Simulation summary

Q: What does r2SCAN, from the optical spectrum give for orthorhombic Al4Ge4Sr3 (Immm, no. 71)?
A: The plasma frequency of the conduction electrons is 3.55 eV.

Task: estimate the hybrid DFT (HSE06) result for trigonal OSY (P-3m1, no. 164).
Answer: calculated E_gap 1.83 eV

Q: What does DFT (r2SCAN) give for hexagonal BBaNdO4 (P-6m2, no. 187)?
A: The hydrostatic piezoelectric charge coefficient is 0.0 pC/N, the maximum shear-mode piezoelectric charge coefficient is 58.4 pC/N and the highest piezoelectric coupling k² for thickness-shear vibration is 29.9 %.

Task: estimate the an independent-particle absorption spectrum (r2SCAN, shifted to G0W0's gap) result for monoclinic BaO15Sn4Ta4 (Cm, no. 8) (gap: G0W0, wavelength: 285, thickness: 500).
Answer: calculated offset of the absorption edge above E_g 0.17 eV, real part of the complex refractive index at 285 nm 2.77 and optical birefringence at 285 nm 0.542